{"compound": "MoIr6Ga", "space_group": "P4/mmm", "method": "r2SCAN", "heat of formation [eV/atom]": -0.29}
{"compound": "Ba5Ga2Al3Sn", "space_group": "P-6m2", "system": "neutral Ga-on-Sn antisite, 44-atom cell, from the pure elements", "method": "PBEsol", "E_f [eV]": 1.32}
{"compound": "NbPo2H", "space_group": "R3m", "method": "MS-B86bl", "remark": "doubtful: it includes the strain energy of another functional's geometry", "heat of formation [eV/atom]": -0.22}
{"compound": "Co2Cu5", "space_group": "I4/mmm", "method": "MEAM (force field)", "incompressibility [GPa]": 153}
{"compound": "Sn6GeSi3", "space_group": "P1", "system": "Si_Sn[0] center (site 4 of 6), 30-atom cell", "method": "HISS", "mean density of states in a window of roughly ±0.4 eV centred on E_F [states/eV per atom]": 0.052}
{"compound": "AlIn3NPAs2", "space_group": "Pmm2", "method": "r2SCAN", "density [g/cm3]": 5.173, "average nearest-neighbor distance ⟨d_NN⟩ [Å]": 2.308, "length of lattice vector a [Å]": 3.993, "unit-cell edge length b [Å]": 8.042, "length of lattice vector c [Å]": 5.660, "avg. NN distance (In) [Å]": 2.224}
{"compound": "KVCl6", "space_group": "F-43m", "method": "r²SCAN+D3(BJ)-ATM", "heat of formation [eV/atom]": -1.50}
{"compound": "Y6GaTe5", "space_group": "C2/m", "system": "neutral Y vacancy (site 2 of 2), 36-atom cell", "method": "r2SCAN", "average nearest-neighbor outward relaxation at the defect site [Å]": -0.013, "maximum host-atom displacement [Å]": 0.054}
{"compound": "CmO2(111)", "space_group": "Fm-3m", "system": "9.3 Å film", "method": "r2SCAN", "remark": "doubtful: it includes the strain energy of another functional's geometry", "surface energy per unit area [J/m^2]": 0.82}
{"compound": "SrRu2O6", "space_group": "P-31m", "method": "PET-MAD-S 1.6 (machine-learned potential)", "atomic volume [A^3/atom]": 13.6}
{"compound": "In2AlPSb2", "space_group": "P3m1", "system": "neutral Sb vacancy (site 2 of 4), 48-atom cell, from the pure elements", "method": "PET-OMat-S (machine-learned potential)", "E_f [eV]": 1.55}
{"compound": "Mn5Si3-type Y5Si3", "system": "W_Si center, 1 in 12", "method": "r²SCAN+SOC", "remark": "doubtful: it includes the strain energy of another functional's geometry", "substitution energy [eV]": 4.18}